Crystal  System  Functional  Remark  Result
clean Mo(110) surface  N atom (bonded to 2 C and Hf) of intact adsorbed Hf(NEt2)4, coverage 0.65 per nm²  r²SCAN+rVV10  -  bond length N-C 1.46 Å; bond length N-Hf 2.11 Å; height above the adsorbate-free surface's top heavy atom 4.8 Å
β-Si3N4(0001) with 6.0 OH and 6.0 NH per nm²  N atom (in C8H25N4Ti; bonded to 2 C and Ti; one of 3 alike) of reacted Ti(NMe2)4 (turned into C8H25N4Ti (with H from the slab, on O)), coverage 0.67 per nm²  r²SCAN+rVV10  the surface is metastable, as it has a lower form; other products may be lower  bond length N-C 1.45 Å; bond length N-Ti 1.92 Å; height above the adsorbate-free surface's top heavy atom 2.0 Å